formula & symmetry & theory & remark & result \\
\hline
BiNaSSe & Pmn2$_{1}$ & PBE & doubtful & hole mass (harmonic mean over directions) 0.617 m_e \\
In$_{4}$Te$_{5}$S & Cm & PBEsol & doubtful & hole mass (harmonic mean over directions) 0.535 m_e \\
ZrSnHf2Si4O16 & Immm & r2SCAN & - & hole mass (harmonic mean over directions) 1.634 m_e; shear modulus (Hill average) 137.5 GPa; Young's modulus (Hill average) 351.0 GPa; highest zone-centre vibration of the computed cell 874.2 cm⁻¹; energy of mixing from SnHfSi2O8 and ZrHfSi2O8 in the Cmmm structure -0.115 meV/atom \\
SrCaTiSnO6 & Pmmm & vdW-DF-C09 & - & hole mass (harmonic mean over directions) 1.129 m_e \\